Q: What does DFT (PBEsol) give for tetragonal Bi2O2Se [I4/mmm] (-4.5% uniaxial strain along [001], other dimensions held)?
A: The ⟨d_NN⟩ is 2.479 Å, the shortest O–neighbor distance in the first coordination shell is 2.298 Å and the maximum distance from O to its first-shell neighbors is 2.298 Å.

Task: estimate the DFT (PBE) result for Sr2ScSbO6 [I4/m] (on the lattice of Sr2GaSbO6).
Answer: ⟨d_NN⟩ 2.106 Å and average nearest-neighbor distance at the 6-coordinate Sc site 2.063 Å

Q: What does rev-vdW-DF2 give for rhombohedral Cr2Se2Te [R3m] (on the lattice of V2Se2Te)?
A: The ⟨d_NN⟩ is 2.571 Å and the average nearest-neighbor distance at the 6-coordinate Cr site is 2.599 Å.

Q: What does DFT (LDA) give for monoclinic Cd8SSe7 [Pm] (+4.5% shear strain between [100] and [010])?
A: The ⟨d_NN⟩ is 2.579 Å, the shortest Cd–neighbor distance in the first coordination shell is 2.511 Å and the maximum distance from Cd to its first-shell neighbors is 2.620 Å.

Task: estimate the DFT (PBEsol) result for monoclinic NiFe3P4 [Pm] (+3% uniaxial strain along [100], other dimensions held).
Answer: ⟨d_NN⟩ 2.217 Å, shortest Ni–neighbor distance in the first coordination shell 2.234 Å and maximum distance from Ni to its first-shell neighbors 2.750 Å

Q: What does DFT (PBEsol) give for a 2D slab of CoBr2 (+0.8% uniaxial strain along a shortest lattice vector)?
A: The ⟨d_NN⟩ is 2.529 Å, the thickness excluding van der Waals radii is 2.854 Å, the shortest Co–neighbor distance in the first coordination shell is 2.529 Å, the maximum distance from Co to its first-shell neighbors is 2.537 Å and the in-plane lateral strain is -0.478 %.

Q: What does PBE+D3(BJ) give for trigonal ReMoS3Se [P3m1] (-1.5% biaxial strain in the (0001) plane, other dimensions held)?
A: The ⟨d_NN⟩ is 2.411 Å, the shortest Re–neighbor distance in the first coordination shell is 2.360 Å and the maximum distance from Re to its first-shell neighbors is 2.586 Å.

Q: What does DFT (LDA) give for a 2D slab of NiOCl?
A: The ⟨d_NN⟩ is 1.993 Å, the thickness excluding van der Waals radii is 4.831 Å, the a-axis length is 3.032 Å, the length of lattice vector b is 3.691 Å and the average nearest-neighbor distance at the 4-coordinate Ni site is 1.930 Å.

Q: What does DFT (PBEsol) give for orthorhombic TaPb2ScO6 [Amm2] (+3.6% biaxial strain in the (010) plane, other dimensions held)?
A: The ⟨d_NN⟩ is 2.043 Å, the shortest Sc–neighbor distance in the first coordination shell is 2.018 Å and the maximum distance from Sc to its first-shell neighbors is 2.239 Å.

Q: What does DFT (PBEsol) give for rhombohedral Au2In5Sb7 [R3m] (on the lattice of In5Ga2Sb7)?
A: The ⟨d_NN⟩ is 2.762 Å and the average nearest-neighbor distance at the 4-coordinate Au site is 2.680 Å.

Q: What does DFT (PBE) give for Ni6BSi2 [P-62m] (+1% biaxial strain in the (0001) plane, other dimensions held)?
A: The ⟨d_NN⟩ is 2.251 Å, the shortest Ni–neighbor distance in the first coordination shell is 2.079 Å and the maximum distance from Ni to its first-shell neighbors is 2.855 Å.

Task: estimate the DFT (PBEsol) result for orthorhombic AlRe2B2 [Cmmm] (on the lattice of Mn2AlB2).
Answer: ⟨d_NN⟩ 2.011 Å and average nearest-neighbor distance at the 6-coordinate Re site 2.185 Å

Task: estimate the DFT (PBE) result for Sr2TiSnO6 [P4/mmm] (on the lattice of Ba2TiSnO6).
Answer: ⟨d_NN⟩ 2.192 Å and average nearest-neighbor distance at the 12-coordinate Sr site 2.900 Å

Task: estimate the DFT (PBEsol) result for antiperovskite ZnCNi3 (on the lattice of MgCNi3).
Answer: ⟨d_NN⟩ 2.043 Å and average nearest-neighbor distance at the 12-coordinate Zn site 2.668 Å

Task: estimate the DFT (PBEsol) result for orthorhombic Pd2CoMn [Pmmm] (on the lattice of MnCoNi2).
Answer: ⟨d_NN⟩ 2.454 Å and average nearest-neighbor distance at the 12-coordinate Pd site 2.470 Å

Task: estimate the PBE+D3(BJ) result for CuBi2 [I4/mmm] (on the lattice of CuIn2).
Answer: ⟨d_NN⟩ 2.826 Å and average nearest-neighbor distance at the 13-coordinate Bi site 3.155 Å

Task: estimate the DFT (PBEsol) result for orthorhombic GeSi2N4 [Imma] (+2.4% uniaxial strain along [100], other dimensions held).
Answer: ⟨d_NN⟩ 1.842 Å, shortest Si–neighbor distance in the first coordination shell 1.803 Å and maximum distance from Si to its first-shell neighbors 1.937 Å

Task: estimate the DFT (PBEsol) result for monoclinic AlInAsSb [Pm] (on the lattice of GaAlAsSb).
Answer: ⟨d_NN⟩ 2.494 Å and average nearest-neighbor distance at the 4-coordinate In site 2.631 Å

Q: What does DFT (r2SCAN) give for monoclinic YLaO3 [C2/m] (-3% biaxial strain in the (001) plane, other dimensions held)?
A: The ⟨d_NN⟩ is 2.262 Å, the shortest O–neighbor distance in the first coordination shell is 2.140 Å and the maximum distance from O to its first-shell neighbors is 2.971 Å.

Q: What does DFT (PBE) give for tetragonal TiZrSr2O6 [I4/m] (+1.5% biaxial strain in the (001) plane, other dimensions held)?
A: The ⟨d_NN⟩ is 2.143 Å, the shortest Zr–neighbor distance in the first coordination shell is 2.100 Å and the maximum distance from Zr to its first-shell neighbors is 2.121 Å.

Task: estimate the r²SCAN+D3(BJ) result for monoclinic Mo2S3Se [P2_1/m] (+2.4% biaxial strain in the (001) plane, other dimensions held).
Answer: ⟨d_NN⟩ 2.437 Å, shortest Se–neighbor distance in the first coordination shell 2.537 Å and maximum distance from Se to its first-shell neighbors 2.541 Å

Task: estimate the DFT (r2SCAN) result for trigonal Ti2Te3 [P-31c] (+1.6% uniaxial strain along [0001], other dimensions held).
Answer: ⟨d_NN⟩ 2.783 Å, shortest Ti–neighbor distance in the first coordination shell 2.780 Å and maximum distance from Ti to its first-shell neighbors 3.090 Å

Q: What does DFT (r2SCAN) give for hexagonal VTaN2 [P-6] (+1.5% uniaxial strain along [1-100], other dimensions held)?
A: The ⟨d_NN⟩ is 2.044 Å, the shortest Ta–neighbor distance in the first coordination shell is 2.017 Å and the maximum distance from Ta to its first-shell neighbors is 2.131 Å.

Task: estimate the DFT (PBEsol) result for orthorhombic CoMnB4 [Pmm2] (+2.4% biaxial strain in the (001) plane, other dimensions held).
Answer: ⟨d_NN⟩ 1.896 Å, shortest Mn–neighbor distance in the first coordination shell 2.036 Å and maximum distance from Mn to its first-shell neighbors 2.129 Å

Task: estimate the DFT (PBE) result for monoclinic InSc5N6 [P2/m] (+2% uniaxial strain along [010], other dimensions held).
Answer: ⟨d_NN⟩ 2.257 Å, shortest N–neighbor distance in the first coordination shell 2.218 Å and maximum distance from N to its first-shell neighbors 2.347 Å

Q: What does DFT (r2SCAN) give for orthorhombic Zn3Ni3Ge2 [Pmm2] (+1.12% shear strain between [001] and [010])?
A: The ⟨d_NN⟩ is 2.490 Å, the shortest Ni–neighbor distance in the first coordination shell is 2.451 Å and the maximum distance from Ni to its first-shell neighbors is 2.764 Å.

Q: What does DFT (LDA) give for monoclinic AlGa5P5As [Cm] (+1% biaxial strain in the (001) plane, other dimensions held)?
A: The ⟨d_NN⟩ is 2.311 Å, the shortest Al–neighbor distance in the first coordination shell is 2.385 Å and the maximum distance from Al to its first-shell neighbors is 2.511 Å.

Task: estimate the DFT (PBEsol) result for trigonal ZnMgO2 [P3m1] (-2.25% biaxial strain in the (0001) plane, other dimensions held).
Answer: ⟨d_NN⟩ 1.942 Å, shortest O–neighbor distance in the first coordination shell 1.931 Å and maximum distance from O to its first-shell neighbors 1.956 Å

Task: estimate the DFT (PBE) result for tetragonal SnIn2La [P4/mmm] (on the lattice of LaSnPb2).
Answer: ⟨d_NN⟩ 3.480 Å and average nearest-neighbor distance at the 12-coordinate In site 3.484 Å

Task: estimate the DFT (PBEsol) result for orthorhombic NbTaP2 [Pmm2] (+5.4% shear strain between [001] and [010]).
Answer: ⟨d_NN⟩ 2.458 Å, shortest P–neighbor distance in the first coordination shell 2.458 Å and maximum distance from P to its first-shell neighbors 2.598 Å

Task: estimate the DFT (LDA) result for tetragonal NiFe2Mn [P4/mmm] (+2% uniaxial strain along [001], other dimensions held) (remark: doubtful).
Answer: ⟨d_NN⟩ 2.408 Å, shortest Mn–neighbor distance in the first coordination shell 2.408 Å and maximum distance from Mn to its first-shell neighbors 2.421 Å

Q: What does DFT (PBE) give for rhombohedral IrMgAs2 [R3m] (on the lattice of MgIrP2)?
A: The ⟨d_NN⟩ is 2.352 Å and the d_avg (As site to first-shell neighbours) is 2.380 Å.